Computed values

Calculations on the reaction O-H* + HfCp(NMe2)3 → O-Hf(C5H5)(NMe2)2* + HNMe2 (HfCp(NMe2)3 = (cyclopentadienyl)tris(dimethylamido)hafnium) at a full inhibitor layer of acetic acid (bound by AcOH + OH* → C2H3O2* + H2O; 6.7 per nm²), less one molecule per cell, on amorphous HfO₂ with 6.7 OH/nm² (1.19 nm² surface unit cell) with optB88-vdW//r2SCAN+rVV10 (remark: not checked against measurements; a surface atom is drawn up, over an unknown barrier; one patch of a glass that a learned potential made; other bonds change too) yield a reaction energy (from the separated reactants to the adsorbed products) of -1.00 eV. With r2SCAN+rVV10, we obtain for a chromium interstitial in rhombohedral germanium telluride a distance from the Cr atom to its nearest neighbour, Te (charge +2) of 2.72 Å, a distance from the Cr atom to its nearest neighbour, Ge (charge +1) of 2.73 Å and a distance from the Cr atom to its nearest neighbour, Ge (charge 0) of 2.70 Å. Calculations on the rutile phase of TiO₂ ((110) film strained 50% of the way to the lattice of MoO2, space group Imma, the ideal rutile cell's axes a ≤ b, single domain at 0 K and fixed strain) with DFT-LDA (remark: the same calculation in r2SCAN+rVV10 missed its lab check; undoped rutile TiO2 comes out much too soft) yield a permittivity between fields of ±1 MV/cm (normal to the film) of 86.9, a polarization induced by 1 MV/cm (normal to the film) of 7.61 μC/cm² and an energy density stored at 1 MV/cm (normal to the film) of 3.73 J/cm³. Calculations on an O atom (bonded to 2 In, 1 Ga and 1 Zn; 2.65 Å from the defect) at an O vacancy holding one H (charge -1; as H on metal; the missing O was bonded to 2 In and 2 Zn; nearest metals In at 1.7 Å, Zn at 1.8 Å, In at 2.1 Å, Zn at 2.3 Å and Ga at 3.4 Å) in low-density a-InGaZnO₄ (ρ = 5.24 g/cm³) with LAK on r2SCAN geometries (remark: such values missed their lab check; a learned potential made the glass; it may ionize in a larger cell; metals trap two of the electrons, and in HSE06 such forms are almost never as stable as charge +1; the sign means little, as η is near 1) yield a quadrupole coupling C_Q of ¹⁷O of 1.88 MHz. Calculations on an O vacancy near the interface of HfO2/SiO2 on Si(110) (3.5 Å into the amorphous HfO2 from interface 2, the first interface of SiO2 with HfO2, at a site bonded to 3 Hf) with TASK (remark: one site in one model; one charge is only metastable; the glass itself may hold the carrier; the defect moves or rebonds away from this site; a lower structure may be missing; the same calculation in HSE06 missed its lab check) yield a transition level above valence band of Si (+2/+1) of 1.30 eV. Calculations on an O vacancy near the interface of SiO₂ on a Si₀.₇₅Ge₀.₂₅(110) layer strained to the Si lattice (2-coordinate site (bonded to Si) in a-SiO₂, 3.4 Å away from interface 2, electron chemical potential at the Si₀.₇₅Ge₀.₂₅ VBM, O₂ molecules as reservoir) with HSE (remark: one site in one model; not checked against measurements) yield a formation energy (charge +2) of 5.98 eV and a formation energy (charge 0) of 5.13 eV. With ωB97M-V/C-PCM//B3LYP-D4, we obtain for the breaking of the Ti-O bond in a cluster model of TiO₂, Ti(OH)₃-OTi(OH)₃, on reaction with OH⁻ in the aqueous phase (1 M etchant, +3 explicit H2O, hydrolytic cleavage) (remark: this method missed its lab check; the metal has fewer neighbors than in many solids, so may react far more easily than its film; the metal may hold too few waters; ωB97M-V's barriers on metals are below measured ones; forms with a further bridge, which can be much lower, were left out) a Gibbs energy barrier at 25 °C (largest rise from the reactants or any minimum reached first) of 34.0 kJ/mol and a log10 of the Eyring rate per bond in s⁻¹ (25 °C, 1 mol/L of etchant) of 6.8. Calculations on the reaction benzaldehyde → C7H6O(CH3)* (in which the surface's Si-C bond parts, with what it took from the surface in brackets) on methylated amorphous SiO2 (a model of SiOCH), with 2.8 Si-CH3 and 1.4 OH per nm² (1.45 nm² cell, gas at 10 Pa) with transition-state theory on r2SCAN+rVV10 (remark: this method missed its lab check on sticking probabilities; a lower, reacted state exists; one patch of a glass that a learned potential made; the slab may have a lower form; with estimated vibrations) yield a log10 of the prefactor of the reaction from the adsorbed state in s⁻¹ (250 °C) of 12.2 and a log10 of the rate constant of the reaction from the adsorbed state in s⁻¹ (250 °C) of -15.9. With r2SCAN+rVV10, we obtain for B1-phase GaN with Dy occupying 16.7% of cation sites (fully relaxed Ga₄₀Dy₈N₄₈ supercell, one special quasi-random structure) (remark: this method missed its lab check) an energy relative to the wurtzite phase of 630.7 meV per formula unit. Calculations on butanethiol adsorbed on OH- and NH-terminated β-Si₃N₄(0001) (6.0 OH/nm², 6.0 NH/nm²) (lateral cell area 1.50 nm², under 10 Pa of gas) with transition-state theory on ωB97M-V//r2SCAN+rVV10 (remark: not checked against measurements; the slab has a lower form) yield a log10 of the equilibrium fractional coverage by the intact molecule, ignoring reactions (250 °C) of -7.5. With r2SCAN+rVV10, we obtain for single Al atom on unsupported 1H-phase MoS₂ monolayer with a pore left by removing one Mo and its full shell of six S (remark: this method missed its lab check; the empty opening is metastable) a binding energy (at its deepest site, against the free atom, positive if bound) of 6.89 eV, an energy relative to bulk Al (at its deepest site) of -3.15 eV and an energy relative to an adatom on the pristine sheet (at its deepest site) of -5.31 eV. With r2SCAN on r2SCAN+rVV10 geometries, we obtain for a Cl atom (in Cl3Si; bonded to Si) of the adsorbed product of the step SiCl4 → SiCl3* + Cl* on clean Mo(110) surface (adsorbate coverage of 0.89 per nm²) (remark: the product may have lower forms; a charge-transfer final state, so the main line may lie higher) a Bader charge of Cl (with the core hole, counting its charge) of -0.07 e and an adsorbate's gain of Bader electrons with the core hole (which overstates the charge transfer) of 0.71.